Computed values

Within r2SCAN, MnSi₂ (P6₄22, hexagonal) is found to have a lowest q = 0 optical phonon frequency ν_opt (minus sign if imaginary) of 86.18 cm⁻¹.

ZrNiSi₄ (R3̄m, rhombohedral) (lattice fixed to that of TiNiSi₄) was studied in r2SCAN, where its average nearest-neighbour interatomic distance equals 2.308 Å and its avg. NN distance at the Zr site (8 neighbors) equals 2.690 Å.

Pt₃Au₂Cu (P3̄m1, trigonal) (under uniaxial strain of -0.5% in the [11̄00] direction) was studied in r2SCAN, where its volume per atom equals 15.4 Å³ per atom.

Ba₂CN₂Cl₂ (C2/m, monoclinic) was studied in PBEsol, where its Hill-averaged shear modulus GH equals 12.61 GPa, its E_VRH equals 34.24 GPa, its Poisson's ratio (Hill) equals 0.358, its longitudinal wave velocity of the polycrystalline aggregate equals 3.866 km/s and its shear sound speed (polycrystalline) equals 1.818 km/s.

Within r2SCAN+D4, HgZn₃SeTe₃ (Amm2, orthorhombic) is found to have a formation energy of -0.47 eV atom⁻¹.

Ru₄S₃OCl₄ (P3m1, trigonal) was studied in rVV10, where its total magnetic moment per atom equals 0.08 μ_B/atom.

Ti₄AuAg (Cmmm, orthorhombic) was studied in r2SCAN+rVV10, where its DOS near EF (about ±0.2 eV) equals 0.505 states/eV per atom.

Within HSEsol, AgAl₃ (Pmmm, orthorhombic) is found to have a DOS near EF (about ±0.2 eV) of 0.278 states/eV per atom.

Within PBEsol, Ti₄AuSnC₂ (P6̄m2, hexagonal) is found to have an electrical resistivity at 300 K of 44.3 uOhm cm.

Ba₂BN₂Br (R3̄m, rhombohedral) was studied in LDA, where its volume per atom equals 23.9 Å³ per atom.

Within r2SCAN, Cd₂Si₂P₃As (C2, monoclinic) is found to have a direction-averaged hole mass mh (harmonic mean) of 0.259 m_0 and a maximum zone-centre vibrational frequency of the computational cell of 475.0 cm⁻¹.

Within r2SCAN, YNbN₂ (P6₃/mmc, hexagonal) ((0001) in-plane biaxial strain of +4.5%, no out-of-plane cell relaxation) is found to have a lowest q = 0 optical phonon frequency ν_opt (minus sign if imaginary) of 98.96 cm⁻¹.

Within evGW0@PBEsol, Sr₄Zr₃PbO₁₂ (Im3̄m, cubic) (lattice fixed to that of Ba₄Zr₃PbO₁₂) is found to have a computed energy band gap of 3.63 eV.

BaSnS3 (C2/m) was studied in HSEsol, where its lowest q = 0 optical phonon frequency ν_opt (minus sign if imaginary) equals 47.77 cm⁻¹.

inverse Heusler Mn2RuSn (F-43m) was studied in optPBE-vdW, where its volume per atom equals 15.6 Å³ per atom.

MgHgZnTe3 (Pmm2) was studied in PBEsol, where its bulk modulus B0 equals 42 GPa.

Within WC, SrCaRh₂Ge₂ (P4mm, tetragonal) is found to have a DOS near EF (about ±0.2 eV) of 0.612 states/eV per atom.

Within PBEsol, Be₃Zn₂Se₂Te₃ (R3m, rhombohedral) is found to have a lowest q = 0 optical phonon frequency ν_opt (minus sign if imaginary) of 38.37 cm⁻¹.

PoGa2S4 (I4/m) was studied in PBEsol, where its ε(0) equals 13.5.

LiAg₂Ga₃O₆ (C2/m, monoclinic) was studied in MVS, where its computed energy band gap equals 1.89 eV.

HfCo3B (Pm-3m) was studied in AM05, where its computed energy band gap equals 0.00 eV.

Within TM, ScHfMo4 (F-43m) (at 5 GPa) is found to have a DOS near EF (about ±0.2 eV) of 0.726 states/eV per atom.

AgSb (Amm2, orthorhombic) was studied in PBEsol, where its formation energy equals 0.17 eV atom⁻¹.

SrAsH (R3m, rhombohedral) was studied in B3PW91, where its computed energy band gap equals 1.81 eV.